According to DFT-r2SCAN, magnesium manganese indium fluoride (Mg$_8$MnIn$_7$F$_{40}$) (space group No. 5) (remark: the magnetic order is undecided) has a max. atomic moment of 3.21 μ_B, a μ_0M_s of 0.06 T and a ferromagnetic stabilization energy relative to the lowest competing magnetic order of 0.0 meV per magnetic atom.
According to r2SCAN+U, magnesium vanadium oxide (Mg$_5$VO$_6$) (space group No. 12) has a max. atomic moment of 2.24 μ_B, a μ_0M_s of 0.00 T and a ferromagnetic stabilization energy relative to the lowest competing magnetic order of -4 meV per magnetic atom.